Calculated properties

r2SCAN meta-GGA predicts that substitutional Al on an In site near the amorphous Al2O3/amorphous In3GaZn2O8 interface (6.6 Å into the amorphous In3GaZn2O8 from interface 1) (remark: one site in one model; shallow levels aren't counted) has a stable defect charge from VBM to CBM of amorphous In3GaZn2O8 of 0.00 e.